Computed values

According to r2SCAN, a thin (100)-oriented layer of AlInSrTe4 (≈12-Å-thick layer, indices in the ordered crystal's lattice basis) has an EA of 4.22 eV.

At the HISS level, a two-dimensional crystal of PS3Zn [P-1] (N = 2 layers) shows an EA of 2.78 eV.

At the AM05 level, the (010) face of Cd5Se3Te2 [R3m] (d_slab = 8.8 Å) shows an EA of 3.90 eV.

At the LDA level, the (001) face of S4SnTi [P2_1/c] (d_slab = 12.2 Å) shows an EA of 5.30 eV.

According to LAK, the (110) face of zincblende beryllium polonide [F-43m] (d_slab = 10.3 Å) has an EA of 3.12 eV.

At the r2SCAN+D3(BJ)-ATM level, a two-dimensional crystal of Cl6Cu2Sn shows an EA of 4.97 eV.

According to PBEsol, the (11-20) face of Mg2Pb2S5Sn [R3m] (d_slab = 3.9 Å) has an EA of 2.85 eV.

According to MS-B86bl, a two-dimensional crystal of PtS6SnZr [Cm] (layer number N = 1) has an EA of 4.87 eV.

According to WC, a (010) film of SrWO4 (about 12 Å thick (on the ordered crystal's own axes), with S for the outermost O) has an EA of 4.42 eV.

According to r2SCAN, the (100) face of Cl6HgMnRb2 [Fm-3m] (d_slab = 7.2 Å) (remark: not the ground state; doubtful: the run may have ended in a false, metastable or unconverged electronic or spin state) has an EA of 5.45 eV.

According to HISS, the (010) face of silver aluminum sulfide (AgAlS2) [Pna2_1] (d_slab = 15.7 Å) has an EA of 3.46 eV.

According to HSE06, the (100) face of rutile lead dioxide (d_slab = 7.5 Å) has an EA of 7.13 eV.

According to LDA, the (001) face of pseudobrookite-type O5Sc2Ti (d_slab = 15.0 Å) has an EA of 4.41 eV.

According to HSE06+D3, a two-dimensional crystal of Mo2S2SeTe [Cm] (N = 2 layers) (remark: doubtful) has an EA of 4.70 eV.

At the PBEsol+D3 level, the (100) face of MgO2Zn [Pna2_1] (d_slab = 8.5 Å) shows an EA of 3.38 eV.

At the PBEsol level, the (10-11) face of strontium oxide (SrO) [P6_3/mmc] (d_slab = 14.9 Å) shows an EA of 2.62 eV. Measurements on SrO (Fm-3m) find an electron affinity of 1 eV.

At the LAK level, the (11-20) face of AlAsCdSe [R3m] (d_slab = 8.2 Å) shows an EA of 3.61 eV.

At the HISS+SOC level, the (100) face of AsGa4InSb4 [Imm2] (d_slab = 8.7 Å) shows an EA of 3.80 eV.

According to r2SCAN, the (110) surface of Sr2Mn2SnO8 [C2/m] (10.4 Å film) has an EA of 3.38 eV.

At the r2SCAN+rVV10+SOC level, the (11-20) face of BrCa4IN2 [R-3m] (d_slab = 3.7 Å) shows an EA of 1.71 eV.

According to HISS, the (10-11) face of geikielite (magnesium titanate) (d_slab = 12.5 Å) has an EA of 2.01 eV.

At the HSEsol level, the (11-20) face of silver aluminum selenide (AgAlSe2) [P3m1] (d_slab = 3.7 Å) shows an EA of 3.14 eV.

At the r2SCAN level, the (100) surface of RbKSb2S4 [C2] (7.6 Å film) shows an EA of 2.17 eV.

At the r2SCAN level, the (010) surface of Cs2In2As2O [C2/m] (6.5 Å film) shows an EA of 2.85 eV.

At the HSE06 level, the (001) surface of Ge [P42/mnm] (10.0 Å film, hydrogen-capped) shows an EA of 3.37 eV.

At the SCAN+rVV10 level, a two-dimensional crystal of CoIS [C2/m] (layer number N = 1) shows an EA of 4.40 eV.

According to r2SCAN+D4, a two-dimensional crystal of GaInSSe [Cm] (layer number N = 1) (remark: doubtful) has an EA of 3.54 eV.

According to r2SCAN+D3(BJ), a sheet of Pd3V2S8 [P-3m1] (2 layers) has an EA of 5.40 eV.

According to PBEsol, the (100) face of IKO3 [P2_1/m] (d_slab = 8.3 Å) has an EA of 2.81 eV.

According to LDA, the (001) face of InMoO4 [P2_1/c] (d_slab = 7.3 Å) has an EA of 5.01 eV.

At the r2SCAN level, the (100) face of BCuHg2S4 [I-4] (d_slab = 10.9 Å) shows an EA of 5.08 eV.

At the PBEsol level, the (001) face of GeSi [C2/m] (slab thickness 6.7 Å, H-passivated) (remark: doubtful: the cell's symmetry or starting geometry may have kept it from a lower structure) shows an EA of 3.46 eV.